bare W(110), reaction [C4H9S]* + SiH2I2 → I* + [C4H9S]SiH2I* at a full inhibitor layer of butanethiol (bound by BuSH → C4H9S* + ½ H2; 6.1 per nm²), less one molecule per cell,, 1.48 nm² cell / rev-vdW-DF2//r²SCAN+rVV10 (remark: not checked against measurements; the reference layer relaxed to a lower form; the top may be a constrained point on the way into the layer) / ΔETS (vs. separated reactants): -0.30 eV
bare TiN(100) slab, reaction MoO2Cl2 → MoO2Cl2* (between the inhibitors) at a full inhibitor layer of p-toluidine (bound by toluidine → C7H8N* + ½ H2; 5.6 per nm²), less one molecule per cell,, 1.78 nm² surface unit cell / rev-vdW-DF2//r²SCAN+rVV10 (remark: not checked against measurements; the top may be a constrained point on the way into the layer) / ΔETS (vs. separated reactants): 1.10 eV / energy barrier with respect to the adsorbed state: 1.58 eV
amorphous HfO2 with 6.7 OH per nm², Hf(NO3)4 adsorbed on a full inhibitor layer of aniline (bound by aniline + OH* → C6H6N* + H2O; 4.2 per nm²), 1.19 nm² cell / transition-state theory on r²SCAN+rVV10 (remark: not checked against measurements; one patch of a glass that a learned potential made; with estimated vibrations) / lg(k_des/s⁻¹), molecular desorption, T = 150 °C: 12.9
amorphous SiO2 with 4.1 OH per nm², carrying the product of O-H* + Mo(PhEt)2 → O-Mo(PhEt)(PhEt·H)*, reaction Mo(PhEt)(PhEt·H)* + H2 → MoH(PhEt)(PhEt·H)* + H* (with that H on an atom that held the fragment, and then MoC16H22 leaves to the gas), 1.45 nm² cell, gas at 10 Pa / transition-state theory on r²SCAN+rVV10 (remark: not checked against measurements; a lower path may exist; an approximate top, which may be no true saddle; an upper limit; one patch of a glass that a learned potential made; the precursor's own reaction is doubtful; the saddle covers only part of the step; the slab has a lower form) / log10 of the net rate per site in s⁻¹ at 150 °C, ignoring competing reactions: -8.3 / log10 of the net rate per site in s⁻¹ at 250 °C, ignoring competing reactions: -6.1 / log10 of the net rate per site in s⁻¹ at 350 °C, ignoring competing reactions: -4.6 / log10 of the net rate per site in s⁻¹ at 450 °C, ignoring competing reactions: -3.5